{"compound": "GaN", "system": "Ru in an interstitial position (Ru_i)", "method": "G0W0 from r²SCAN + r²SCAN relaxation energies", "remark": "a lower state may be missing; less sure for a partly filled d or f shell; a charge may not be stable; the host's gap may be too narrow; not converged with the cell's size; not checked against measurements", "transition level above valence band (0/-1) [eV]": 3.44}
{"compound": "fcc Cu(100) with one surface Cu vacancy per cell", "system": "surface cell area 102 Å²", "method": "LAK + Boltzmann transport", "remark": "the same calculation in r2SCAN missed its lab check", "diffuseness 1 - p of electron scattering (share of drift momentum lost, 0 if specular)": 0.178, "added resistivity times thickness per surface of a thick film [μΩ cm nm]": 2.03, "diffuse-scattering cross-section per defect [Å²]": 17.4, "rise in resistivity times thickness over the clean surface's, scaled to one defect per nm² [μΩ cm nm]": 1.99}
{"compound": "W native oxide, modeled as a-WO3 with 4.1 OH/nm²", "system": "reaction O-H* + HfCp2Me2 → O-Hf(C5H5)2Me* + CH4 (HfCp2Me2 = bis(cyclopentadienyl)dimethylhafnium), 1.46 nm² supercell, gas pressure 10 Pa", "method": "transition-state theory on HSE06-D3(BJ)//r²SCAN+rVV10", "remark": "not checked against measurements; one patch of a glass that a learned potential made", "Arrhenius activation energy of desorption of the gaseous product (250 °C) [eV]": 0.17, "log10 of the rate constant of desorption of the gaseous product in s⁻¹ (250 °C)": 11.1}
{"compound": "the gas-phase reaction TeH(OEt) → TeH + OEt", "method": "a collision-limit estimate on r²SCAN-D4//PBE0-D3(BJ)", "remark": "not checked against measurements; spin-orbit coupling is treated only roughly", "log10 of an upper bound on the high-pressure rate constant in s⁻¹ (200 °C)": -2.2, "log10 of an upper bound on the high-pressure rate constant in s⁻¹ (300 °C)": 1.3, "log10 of an upper bound on the high-pressure rate constant in s⁻¹ (400 °C)": 3.7}
{"compound": "low-density amorphous structure of InGaZnO4 at 5.24 grams per cubic centimetre", "system": "O atom (bonded to 1 In, 1 Ga and 2 Zn; 2.53 Å from the defect) at an O vacancy holding one H (charge +1; as H on metal; the missing O was bonded to 2 Ga and 1 Zn; nearest metals Ga at 1.8 Å, Zn at 2.0 Å, Ga at 2.7 Å, Zn at 3.1 Å and Zn at 3.6 Å)", "method": "r²SCAN", "remark": "not checked against measurements; a learned potential made the glass; without the cell's charged background, about 0.2 eV higher per unit of positive charge; with the core hole its sign may differ", "initial-state O 1s binding-energy shift (relative to its element's mean in the defect-free film) [eV]": 0.56, "initial-state O 1s binding-energy shift (relative to the same atom without the defect) [eV]": 0.44}
{"compound": "amorphous In-Ga-Zn oxide (In:Ga:Zn = 4:1:1)", "system": "O atom (bonded to 3 In; 3.52 Å from the defect) at an O vacancy (charge 0; the missing O was bonded to 3 In; nearest metals In at 1.5 Å, In at 1.9 Å, In at 2.9 Å, In at 3.5 Å and In at 3.7 Å)", "method": "r²SCAN", "remark": "such values missed their lab check; a learned potential made the glass; the structure isn't a minimum in HSE06", "quadrupole coupling C_Q of ¹⁷O [MHz]": 5.58, "field-gradient asymmetry η": 0.15}
{"compound": "bare Cu(111) versus amorphous Si3N4 with 4.3 NH2 and 4.3 NH per nm²", "system": "initial uptake of tetrakis(tert-butoxo)hafnium with no inhibitor, precursor at 10 Pa", "method": "transition-state theory on r²SCAN+rVV10 (no better than guessing on published processes)", "remark": "this method missed its lab check on sticking probabilities; first steps on ideal surfaces, not a film's selectivity; one patch of a glass that a learned potential made; the limits are for a further step that takes 1 s or no time; the slab has a lower form; this approach missed its lab check on selectivity", "lower limit of log10 of the uptake rate on Cu(111) over that on Si3N4 (350 °C)": -1.1, "upper limit of log10 of the uptake rate on Cu(111) over that on Si3N4 (350 °C)": 2.6}
{"compound": "amorphous Al2O3 with 7.2×10¹⁴ OH/cm²", "system": "inhibitor layer of N,N-dimethylaniline (bound by PhNMe2 → PhNMe2*), surface cell area 1.11 nm²", "method": "ωB97M-V//r²SCAN+rVV10", "remark": "r2SCAN+rVV10 missed its lab check on layers' densities and losses; another form might fill its gaps; one patch of a glass that a learned potential made; the slab has a lower form; this layer may not form", "reaction energy per added molecule (from 0 to 0.9 per nm²) [eV]": -1.58}
{"compound": "pseudomorphic Fe/fcc-Co(111)", "method": "r²SCAN+rVV10", "remark": "this method missed its lab check on wetting", "energy per atom to add monolayer 1 from the unstrained bulk metal (negative if it wets) [eV]": 0.12, "energy per atom to add monolayer 2 from the unstrained bulk metal [eV]": 0.06, "energy per atom to add monolayer 3 from the unstrained bulk metal [eV]": 0.08, "change in surface energy from the first monolayer, against the bulk metal [J/m²]": 0.35, "binding energy per atom of the first monolayer against free atoms (positive if bound) [eV]": 4.77, "energy per atom to bury the first monolayer under the substrate's top layer [eV]": -0.11}
{"compound": "In on Sn's site in free-standing monolayer 1T-SnSe2", "method": "r²SCAN+rVV10", "remark": "not checked against measurements", "formation energy when neutral (from solid In and α-Sn) [eV]": 0.44}
{"compound": "CC(C)O(a) → CCO(a) + C(a) on the molybdenum (321) surface", "method": "rev-vdW-DF2", "remark": "this method missed its lab check", "activation barrier from the adsorbed reactant [eV]": 1.03}
{"compound": "indium gallium oxide (amorphous, 1 In per 1 Ga)", "system": "Ga atom (bonded to 5 O; 2.72 Å from the defect) at an O vacancy holding two H (charge +2; as one H on metal and a hydroxyl; the missing O was bonded to 1 In and 2 Ga; nearest metals Ga at 1.6 Å, In at 2.1 Å, Ga at 2.7 Å, Ga at 3.0 Å and In at 3.2 Å)", "method": "r²SCAN", "remark": "not checked against measurements; a learned potential made the glass; without the cell's charged background, about 0.2 eV higher per unit of positive charge; with the core hole its sign may differ", "initial-state Ga 1s binding-energy shift (relative to its element's mean in the defect-free film) [eV]": 0.25, "initial-state Ga 1s binding-energy shift (relative to the same atom without the defect) [eV]": 0.20}